Calculated properties

Task: estimate the PBEsol result for polar orthorhombic (Pca21) ZrO2 with Ce on 6.25% of the cation sites (film constrained in plane to the (001) net of the polar phase, biaxially strained by +2%, own lowest-energy orientation, alloy modeled by one Zr30Ce2O64 SQS) (remark: not checked against measurements).
Answer: energy relative to the polar Pca21 film -10.2 meV per formula unit

Task: estimate the DD-PBE0 on HSE06 geometries result for the Al_Ge-Si_Ge associate in argutite (GeO2) (charge 0, spin 1/2, about Cs symmetry, nucleus: Si with 6 O at 1.75 to 1.94 Å, part of the defect, 1.94 Å from the atom with the most spin) (remark: the isotropic part lacks core polarization).
Answer: isotropic ²⁹Si hyperfine coupling a 14.7 MHz and axial ²⁹Si hyperfine coupling b (A∥ = a + 2b) -0.37 MHz

Q: What does HSE06 (relaxed in HSE06) give for interstitial H in amorphous In-Sn oxide (In:Sn = 1:1) (mean over sites) (remark: a learned potential made the glass; not checked against measurements; some of its traps are shallow in r2SCAN, and may ionise in a larger cell)?
A: The energy as a hydroxyl beside two trapped electrons less that as a hydride (charge -1) is -1.14 eV.

Task: estimate the rev-vdW-DF2 result for the band of the rock of CH3 bonded to N (the 2nd highest in wavenumber of 3 such; one mode per cell) at the reacting site after the step SiMe3(NMe2) → SiMe3* + NMe2* on uncovered MgO(100) (1.4 nm² supercell) (remark: not checked against measurements; the product may have lower forms).
Answer: infrared intensity (per cell, field normal to the surface) 9.1 km/mol

Task: estimate the r2SCAN result for RhSi in P213 (B20 structure, shear on the (001) plane in the [100] direction, all other stress components relaxed to zero).
Answer: lowest phonon frequency (of the zone-centre optical modes, negative if imaginary, at 15.8% shear strain) 2.92 THz

Q: What does PBEsol on HSE06 geometries give for the Al_Hf-Cu_i associate in monoclinic HfO2 in P21/c (charge +3, spin 1/2, about C1 symmetry, nucleus: Cu with 5 O at 1.80 to 2.36 Å, 1 Al at 2.53 Å and 1 Hf at 2.68 Å, part of the defect, 3.24 Å from the atom with the most spin)?
A: The net spin on the atom (in its Voronoi cell) is 0.004 electrons.

Q: What does harmonic transition-state theory on r2SCAN+rVV10//rev-vdW-DF2 give for the reaction Rh(CH2CHCHCH)(Cp)* → Rh(Cp)* + CH2CHCHCH* on Rh(100) (remark: the same calculation in rev-vdW-DF2 missed its lab check on barriers; an adsorbate's ring lies on the surface, and has nearly left its metal; the barrier may be too low, as DFT didn't follow the whole path)?
A: The log10 of the forward rate constant in s⁻¹ (200 °C) is 2.8, the log10 of the forward rate constant in s⁻¹ (300 °C) is 4.7 and the log10 of the forward rate constant in s⁻¹ (400 °C) is 6.0.

Task: estimate the DLPNO-CCSD(T)/CBS//B3LYP-D4 plus ωB97M-V/SMD solvation result for the aqueous oxidation of the Si-Si bond of SiF3-SiH3 (a cluster model of silicon) by H2O2 with HCl (3 further explicit waters, etchant at 1 mol/L, its parts already together, multistep oxidation) (remark: this method missed its lab check; the change with temperature is unreliable).
Answer: log10 of the Eyring rate per bond in s⁻¹ (80 °C, 1 mol/L of preassociated etchant) 1.5

Task: estimate the optB88-vdW//rev-vdW-DF2 result for the reaction SiH3CH3* → CH3* + SiH3* on Ni-terminated δ-Ni2Si(100) (axes b < a < c) precovered with 2.9 PF3 per nm² (1.05 nm² surface supercell) (remark: the same calculation in rev-vdW-DF2 missed its lab check on clean surfaces' barriers; the layer rearranges into a higher form than its reference, and a lower one may exist; the barrier may be too high, as the path starts above the reactants' lowest state).
Answer: reverse activation barrier from the separately adsorbed products 1.17 eV

Task: estimate the PBEsol + non-self-consistent spin-orbit coupling on rescaled r2SCAN geometries result for a free-standing 1.18 nm thick (001) film of W2N in I41/amd (18 atomic layers, both faces W-terminated and cut 0.14 Å above the next N layer, 300 K, current along the less conductive in-plane <100> axis) (remark: not checked against measurements).
Answer: ballistic conductance per width 7.97 G₀/nm, ballistic conductance per cross-sectional area 0.526 ×10¹⁵ S/m², ratio to the bulk's ballistic conductance per area 0.591 and ratio to the bulk's conductivity (at the same constant relaxation time) 0.382

Task: estimate the harmonic transition-state theory on RPBE//rev-vdW-DF2 result for CH3CH2OH* → CH2CH2OH* + H* on Ru(0001) already carrying 11.8 × 10¹⁴ F adatoms/cm² (1.02 nm² surface supercell) (remark: the barrier may be too high, as the path starts above the reactants' lowest state).
Answer: log10 of the forward rate constant in s⁻¹ (200 °C) -12.3, log10 of the forward rate constant in s⁻¹ (300 °C) -8.1, log10 of the forward rate constant in s⁻¹ (400 °C) -5.2 and log10 of the backward rate constant in s⁻¹ (300 °C, per site at unit coverages) 11.4

Q: What does PBEsol with a finer k-mesh on r2SCAN+rVV10 geometries give for tetragonal (P4mm) PbZr0.5Ti0.5O3(001) sandwiched between short-circuited Pd(001) electrodes (16 cation planes thick, ending in (Zr,Ti)O2 below and PbO above, ordered alloy, fcc Pd strained to fit the film, single domain, at the bottom electrode) (remark: the same calculation in r2SCAN+rVV10 missed its lab check; sensitive to the k-mesh; sensitive to spin; an interface reacted; includes any change in the interface's bonding)?
A: The change in the electron barrier on polarization switching (pointing away from the electrode minus toward it) is 1.18 eV.

Q: What does RPBE//rev-vdW-DF2 give for the reaction Si3H8* + Cl* → SiH3SiH2SiH2* + HCl* on Ru/Si-terminated CsCl-type RuSi(110) precovered with 7.2 Cl per nm² (0.97 nm² surface supercell) (remark: not checked against measurements; the surface itself rearranges; the layer rearranges into a higher form than its reference, and a lower one may exist; it may split as it lands; an adsorbed state may be short-lived)?
A: The reaction energy (each species adsorbed separately) is 1.11 eV.

Q: What does BEEF-vdW on rev-vdW-DF2 geometries give for an ordered monolayer of the alcohol C10H5F17O (R-OH → RO* + ½ H2, R = 1H,1H,2H,2H-perfluorodecyl) on Cu(100) (clean surface) (2.63 molecules per square nanometre, with 1 in the computational cell) (remark: not checked against measurements)?
A: The reaction energy per molecule (from the uncoated surface and the gas, negative if favourable) is -0.91 eV and the work function of the uncoated surface is 4.74 eV.

Task: estimate the DD-RSH-CAM result for Co_i in GaAl3P4 in P-43m (ordered alloy).
Answer: distance from the Co atom to its nearest neighbour, P (charge +2) 2.40 Å and distance from the Co atom to its nearest neighbour, Al (charge +1) 2.49 Å

Q: What does HSE06 on r2SCAN geometries give for an O atom (bonded to 1 In and 2 Ga at 1.88 to 2.11 Å) in amorphous indium-gallium oxide (3:1 In:Ga) (non-defective cell, melt-quench realization 6) (remark: such values missed their lab check; a learned potential made the glass)?
A: The quadrupole coupling C_Q of ¹⁷O is 3.07 MHz.